Computed values

formula; system; theory; remark; core-level Zn 2p3/2 binding energy (from the vacuum level of the adsorbate-free surface, calibrated to one measured line) [eV]
unfunctionalized (101̄0) face of ZnO in the wurtzite structure; "surface Zn atom (bonded to 3 O, and to Si of the adsorbate; 0.3 Å above the adsorbate-free surface's top heavy atom) beside the adsorbed product of the step SiCl3* → SiCl2* + Cl* (earlier: Si2Cl6 dissociates at its bond to SiCl3; SiCl3 = trichlorosilyl), coverage = 0.75/nm2"; r²SCAN ΔSCF on r²SCAN+rVV10 geometries; "its lab check passed, but had no case like this; its calibration, in a metal, may not carry over; the product may have lower forms"; 1026.60